| formula | symmetry | case | theory | average outward relaxation of the first-neighbor shell around the defect [Å] | displacement d_max of the most displaced host atom [Å] |
|---|---|---|---|---|---|
| cesium rubidium gallium sulfide CsRbGa2S4 | C2 | neutral Rb-on-Cs antisite (Rb(Cs)), supercell size: 32 atoms | PBE | -0.043 | 0.106 |
| indium aluminum nitride In2AlN3 | Cmc2_1 | neutral In-on-Al antisite (In(Al)), supercell size: 36 atoms | PBEsol | 0.199 | 0.205 |
| Mg4SnPbO8 | F-43m | neutral O vacancy (next to 3 Mg and 1 Pb), 28-atom cell | PBE | 0.069 | 0.267 |
| YZnAsO | P4/nmm | neutral O vacancy, 32-atom cell | PBE | 0.044 | 0.052 |
| tantalum niobium nitride Ta3NbN4 | Cmm2 | neutral Nb-on-Ta antisite (Nb(Ta)) (site 1 of 2), supercell size: 32 atoms | PBE | 0.011 | 0.013 |
| cadmium mercury zinc selenide Cd3HgZnSe5 | Cm | neutral vacancy on the Cd sublattice (V(Cd)) (site 2 of 4), supercell size: 40 atoms | r²SCAN | -0.241 | 0.314 |
| Sb2Te3 | R-3m | neutral Te-on-Sb antisite (Te(Sb)), -1% biaxial strain in the (0001) plane, 35-atom supercell | PBE+D3(BJ) | 0.038 | 0.077 |
| C5Si4Sn | R3m | neutral vacancy on the Si sublattice (V(Si)) (site 2 of 4), supercell size: 40 atoms | PBEsol | 0.248 | 0.290 |
| TaWN2 | Pmm2 | neutral Ta-on-W antisite, 32-atom cell | r²SCAN | 0.001 | 0.018 |
| MgCdZn2S4 | P3m1 | neutral S vacancy (next to 1 Cd and 3 Zn), 32-atom cell | PBE | -0.097 | 0.857 |
| intermetallic ScTaPt2Ga2 | Pmc2_1 | neutral Ga-on-Sc antisite (Ga(Sc)), supercell size: 24 atoms | r²SCAN | -0.037 | 0.405 |
| IrPt3Si4 | Pm | neutral Ir vacancy, 32-atom cell | r²SCAN | -0.082 | 0.198 |
| C2Hf3N2Zr | Pmm2 | neutral vacancy on the Hf sublattice (V(Hf)) (site 2 of 3), supercell size: 32 atoms | r²SCAN | 0.118 | 0.133 |
| BO4Sb | I-4 | neutral vacancy on the B sublattice (V(B)), supercell size: 24 atoms | r²SCAN | 0.269 | 0.710 |
| Ni3PSn2Cl | R3m | neutral Sn vacancy (7-fold site), 28-atom cell | PBE | 0.135 | 0.156 |
| intermetallic TaW | Cmmm | neutral Ta-on-W antisite (Ta(W)), supercell size: 32 atoms | PBE | 0.027 | 0.034 |
| barium zirconium oxide BaZrO3 | P4/mmm | neutral vacancy on the O sublattice (V(O)) (site 2 of 2), +1.5% biaxial strain in the (001) plane, 30-atom supercell | PBE | 0.032 | 0.127 |
| MoSSe | P3m1 | neutral vacancy on the Se sublattice (V(Se)) (site 1 of 4), supercell size: 36 atoms | PBE+D3(BJ) | -0.030 | 0.040 |
| GeO8Ti3 | Cm | neutral vacancy on the O sublattice (V(O)) (site 4 of 8), supercell size: 36 atoms | r²SCAN | 0.061 | 0.499 |
| magnesium cadmium zinc sulfide Mg2CdZnS4 | R3m | neutral vacancy on the Mg sublattice (V(Mg)) (site 2 of 2), supercell size: 32 atoms | r²SCAN | 0.075 | 0.099 |
| rhombohedral Al4C3 | - | neutral Al-on-C antisite (Al(C)) (6-fold site), -1.5% biaxial strain in the (0001) plane, 28-atom supercell | PBEsol | 0.229 | 0.300 |
| InGaAl2O6 | R3 | neutral Al vacancy (site 2 of 2), 40-atom cell | PBE | 0.280 | 0.419 |
| SSeTi | P-3m1 | neutral vacancy on the S sublattice (V(S)), supercell size: 24 atoms | PBE+D3(BJ) | 0.167 | 0.172 |
| intermetallic SrCa3Mg8 | P3m1 | neutral vacancy on the Ca sublattice (V(Ca)) (next to 4 Ca and 12 Mg), supercell size: 36 atoms | PBEsol | 0.013 | 0.124 |
| Mn5Si3-type Si3Ta5 | - | neutral Si-on-Ta antisite (Si(Ta)) (8-fold site), supercell size: 32 atoms | PBE | -0.025 | 0.139 |
| spinel MgRh2O4 | Fd-3m | neutral Mg vacancy, 28-atom cell | r²SCAN | 0.168 | 0.169 |
| Ge3PbTe4 | Cm | neutral Pb-on-Te antisite (Pb(Te)) (site 2 of 3), supercell size: 24 atoms | PBEsol | -0.046 | 0.132 |
| GaAl4As3Sb2 | Cm | neutral As-on-Al antisite (next to 2 As and 2 Sb), 30-atom cell | r²SCAN | 0.129 | 0.240 |
| NbMo2 | P-3m1 | neutral Mo vacancy, 27-atom cell | PBEsol | -0.026 | 0.121 |
| niobium molybdenum boride NbMoB4 | P6/mmm | neutral vacancy on the Mo sublattice (V(Mo)), supercell size: 24 atoms | PBEsol | -0.052 | 0.055 |
| half-Heusler TiPtGe | F-43m | neutral Pt-on-Ti antisite, 24-atom cell | PBE | 0.045 | 0.045 |
| α-NaFeO2-type HfN2Sr | - | neutral vacancy on the Hf sublattice (V(Hf)), supercell size: 28 atoms | PBEsol | 0.292 | 0.303 |